- Al7N3Sb4 (space group R3): HSE (remark: without LO-TO splitting) top zone-centre optical mode 587 cm-1
- SrSbNO2 (space group Ima2): r²SCAN (remark: without LO-TO splitting) top zone-centre optical mode 886 cm-1
- ZnSnPAs (space group I212121): r²SCAN (remark: without LO-TO splitting) top zone-centre optical mode 328 cm-1
- Sn4GeSi3 (space group R3m), strained +6.75% in shear between [1-100] and [0001]: r²SCAN (remark: without LO-TO splitting) top zone-centre optical mode 448 cm-1
- In3Ga2P4Sb (space group Cm), strained +2.25% in shear between [100] and [010]: MACE-MPA-0 (machine-learned potential) (remark: without LO-TO splitting) top zone-centre optical mode 335 cm-1
- CaO4Br2 (space group Ccce), in the SrO4Br2 lattice: PBEsol+D3(BJ) (remark: doubtful: it relaxed to a cell whose proportions differ from the given one's by over 8%; without LO-TO splitting) top zone-centre optical mode 678 cm-1
- δ′-Ti2N, -1% (001) biaxial strain: PET-OMat-S (machine-learned potential) (remark: without LO-TO splitting) top zone-centre optical mode 643 cm-1
- LaBiAl2O6 (space group Imm2), uniaxial strain ∥ [100]: -1.5%: r²SCAN (remark: without LO-TO splitting) top zone-centre optical mode 772 cm-1